DFT results

TaTiC2 (R-3m, #166), constrained to the ZrTaC2 lattice
functional: DFT-PBE
DOS near E_F (about ±0.2 eV): 0.350 states/eV per atom
average band velocity magnitude at E_F: 5.951 10⁵ m/s

ZnSnAsSb (R3m), -1% uniaxial strain along [1-100]
functional: DFT-PBE
DOS near E_F (about ±0.2 eV): 0.051 states/eV per atom

TaSiC2 (P3m1), +2.25% biaxial strain in the (0001) plane, other dimensions held
functional: DFT-PBE
DOS near E_F (about ±0.2 eV): 0.203 states/eV per atom
ΔE vs. the undeformed cell: 17.48 meV/atom
direction-averaged in-plane stress σ_ip (positive for tension): 9.695 GPa

CuInO2 (P4mm)
functional: r2SCAN+rVV10
DOS near E_F (about ±0.2 eV): 0.356 states/eV per atom

AgMo (Cmmm, #65)
functional: DFT-PBE
DOS near E_F (about ±0.2 eV): 0.724 states/eV per atom
average band velocity magnitude at E_F: 5.423 10⁵ m/s

GeSiCSn (Cm, #8), 10 GPa
functional: AM05
DOS near E_F (about ±0.2 eV): 0.312 states/eV per atom

C15 CaIr2 (Fd-3m)
functional: DFT-PBE
DOS near E_F (about ±0.2 eV): 0.998 states/eV per atom
Voigt–Reuss–Hill shear modulus: 62.69 GPa
E_VRH: 167.2 GPa
elastic constant C11: 229.9 GPa
elastic constant C12: 136.0 GPa
elastic constant C44: 76.06 GPa

CoB (Pnma, #62)
functional: DFT-PBE
remark: doubtful
DOS near E_F (about ±0.2 eV): 0.172 states/eV per atom

L12 Pt3Ga (Pm-3m)
functional: DFT-PBEsol
DOS near E_F (about ±0.2 eV): 0.646 states/eV per atom

Cu5Co (P4/mmm, #123)
functional: DFT-PBEsol
DOS near E_F (about ±0.2 eV): 0.582 states/eV per atom
DOS spin polarization near E_F: -49.87 %
highest spin moment of any atom: 1.663 μB

PdCo3Fe4 (P4/mmm, #123)
functional: revPBE
DOS near E_F (about ±0.2 eV): 0.931 states/eV per atom
DOS spin polarization near E_F: -67.87 %
highest spin moment of any atom: 2.866 μB

TaRuLaNaO6 (F-43m, #216)
functional: revTPSS
remark: doubtful
DOS near E_F (about ±0.2 eV): 0.290 states/eV per atom
DOS spin polarization near E_F: -80.27 %
highest spin moment of any atom: 0.783 μB

GeS2 (P4_2/mnm, #136), constrained to the SnS2 lattice
functional: DFT-PBEsol
DOS near E_F (about ±0.2 eV): 0.382 states/eV per atom

WNBr, free-standing 2D crystal
functional: DFT-PBEsol
DOS near E_F (about ±0.2 eV): 0.492 states/eV per atom

WHfN2 (P4/mmm, #123)
functional: DFT (r2SCAN)
DOS near E_F (about ±0.2 eV): 0.501 states/eV per atom
average band velocity magnitude at E_F: 6.014 10⁵ m/s

CoNiIn (P3m1)
functional: DFT-PBE
DOS near E_F (about ±0.2 eV): 0.956 states/eV per atom
DOS spin polarization near E_F: -45.31 %
highest spin moment of any atom: 1.078 μB